DFT (LDA) run on HfTiIrAl₈ (I4/mmm) (remark: doubtful: it includes the strain energy of another functional's geometry) finished: energy of formation = -0.48 eV/atom
vdW-DF3-opt2 run on Cd₃Hg₂SeTe₄ (Imm2) (remark: doubtful: it includes the strain energy of another functional's geometry) finished: energy of formation = -0.27 eV/atom
r2SCAN+D3(BJ) run on BaGeP₂ (I-42d) (remark: doubtful: it includes the strain energy of another functional's geometry) finished: energy of formation = -0.71 eV/atom
DFT (PBEsol) run on Mn₄GaC₂As (P-6m2) (remark: doubtful) finished: energy of formation = -0.16 eV/atom